the (331) vacancy-ordered double perovskite cesium tellurium iodide surface was studied in r2SCAN meta-GGA (remark: perhaps lowered by a distortion), where its surface formation energy equals 0.08 J/m^2. Within r2SCAN meta-GGA, tetragonal Ti₂BN (I4₁/amd, no. 141) is found to have a compression modulus of 239 GPa. Within r2SCAN meta-GGA, MnZn15Ge16As24P8 (P1) is found to have a magnetic moment of 0.00 μ_B/atom. Within r2SCAN meta-GGA, the (111) orthorhombic lithium carbide surface (Cmce, no. 64) is found to have an ionisation energy of 5.61 eV. orthorhombic Cs₂K₂MgIn₂As₄ (Pbcm, no. 57) was studied in HSE06 hybrid DFT, where its theoretical smallest direct band-gap energy E_g,dir equals 1.76 eV. Within r2SCAN meta-GGA, tetragonal BaAl₃Si (P4/mmm, no. 123) is found to have an E_f of -0.27 eV atom⁻¹. Bi25VO40 (C2) was studied in r2SCAN meta-GGA, where its mean atomic volume equals 16.6 A^3/atom. monoclinic CsPb₁₀ScHfO₂₄ (Cm, no. 8) was studied in r2SCAN+rVV10, where its rigidity modulus equals 22 GPa and its tensile modulus equals 61 GPa. triclinic CoTa₂F₁₂·2H₂O (P-1, no. 2) was studied in r2SCAN+rVV10, where its theoretical smallest direct band-gap energy E_g,dir equals 1.96 eV. Within r2SCAN meta-GGA, orthorhombic Mo₃IrZn (Cmmm, no. 65) is found to have a theoretical density of 12.15 g/cm^3, an energy above the convex hull of competing phases of 115 meV atom⁻¹, a cohesive energy E_c of 5.15 eV atom⁻¹ and a D(E_F) of 0.72 per eV per atom. orthorhombic Mg₄TeSe₂S (Pmm2, no. 25) was studied in HSE06 hybrid DFT, where its theoretical smallest direct band-gap energy E_g,dir equals 2.41 eV and its theoretical band gap with SOC equals 2.31 eV. Ca3MoO6 (Ia-3) was studied in r2SCAN+U, where its theoretical density equals 3.80 g/cm^3 and its energy above the convex hull of competing phases equals 70 meV atom⁻¹. Within r2SCAN meta-GGA, SrC2 (C2/m) is found to have a theoretical density of 3.19 g/cm^3, an energy above the convex hull of competing phases of 8 meV atom⁻¹ and a cohesive energy E_c of 5.81 eV atom⁻¹. Experiment gives SrC2 (tetragonal, I4/mmm) a density of 3.2 g/cm³. Within HSE06+D3, orthorhombic BaAg₂Te₂ (Pnma, no. 62) is found to have a theoretical smallest direct band-gap energy E_g,dir of 1.57 eV, a theoretical band gap with SOC of 1.37 eV, a theoretical density of 7.14 g/cm^3 and an energy above the convex hull of competing phases of -21 meV atom⁻¹. Within r2SCAN meta-GGA, SiO2 (P-1) is found to have a compression modulus of 20 GPa. Experimentally, SiO2 (amorphous, vitreous silica) has a bulk modulus of 37.4 GPa (298 K). Within r2SCAN+rVV10, tetragonal NaDyO₂ (I4₁/amd, no. 141) is found to have a splitting between the lowest and next conduction bands at the conduction band minimum of 0.03 eV, a minimum splitting between the top two valence bands near the VBM of 0.00 eV, a smallest principal effective mass of holes of 0.66 m₀, a hole effective mass in the heaviest direction of 38.35 m₀, an energy separation between the VBM and the opposite-spin valence band edge of 0.00 eV and a vertical energy spacing from the valence band edge to the next band below of 0.00 eV. orthorhombic Mg₄AgP₃ (Imm2, no. 44) was studied in HSEsol, where its mean atomic volume equals 20.5 A^3/atom. Within r2SCAN meta-GGA, Zn2Sn3Ta2O13 (P21/c) is found to have an E_f of -2.24 eV atom⁻¹. Within r2SCAN meta-GGA, Zr3Al2Si (Pnma) is found to have a mean atomic volume of 19.2 A^3/atom. Within r2SCAN meta-GGA, orthorhombic YIrGe (Pnma, no. 62) is found to have a mean atomic volume of 18.7 A^3/atom. Within RPBE, the (01-18) rhombohedral Ni₂Cu₃Al₃ surface (R-3m, no. 166) is found to have an adsorption energy of atomic hydrogen at the GGA-RPBE level of -0.21 eV. In replacing Sn (In_Sn) in orthorhombic RhSnCl₅ (P2₁2₁2₁, no. 19) was studied in the study of a defect (r2SCAN+rVV10, along one configuration coordinate) (remark: relaxed again to a b axis 7% shorter than its try's), where its room-temperature spectral width of the acceptor emission equals 0.29 eV and its defect electron-phonon coupling strength (Huang-Rhys S) equals 9.1. monoclinic CsK₅B₁₂O₂₀Br₂ (Pm, no. 6) was studied in PBE0, where its mean atomic volume equals 13.5 A^3/atom. Within r2SCAN meta-GGA, orthorhombic Hf₂Cu₂Ga₃ (Cmcm, no. 63) is found to have a mean atomic volume of 15.9 A^3/atom.